crystal	space group	system	functional	remark	result
triclinic In<sub>3</sub>N<sub>2</sub>P	P1	neutral N<sub>i</sub>, 24-atom simulation cell	r²SCAN	doubtful: the moment doesn't fit the electron count, so bands are partly filled on this k-mesh	calculated E<sub>LUMO</sub> − E<sub>HOMO</sub> 0.000 eV
Ca3Co2O6	R-3c	Ir substituting for Co (site 1 of 2), 1 in 8	HISS	-	calculated E<sub>LUMO</sub> − E<sub>HOMO</sub> 2.084 eV; cell spin magnetic moment 12 μ_B; largest on-site spin moment 3.164 μ_B
orthorhombic ordered Sn<sub>0.25</sub>Si<sub>0.25</sub>Ge<sub>0.5</sub>	Pmm2	-	r²SCAN	-	calculated E<sub>LUMO</sub> − E<sub>HOMO</sub> 0.018 eV
In6Ga2As5Sb3	Cm	neutral Sb vacancy (site 1 of 3), 32-atom cell	HSE06	-	calculated E<sub>LUMO</sub> − E<sub>HOMO</sub> 0.000 eV